Calculations on P incorporated on the Al sublattice in sapphire (Al2O3) (charge state -1, C3 symmetry) with r2SCAN meta-GGA yield a ⟨d(P–O)⟩ over 3 O neighbors of the defect P of 1.897 Å and a net integrated spin magnetization of 1 μ_B.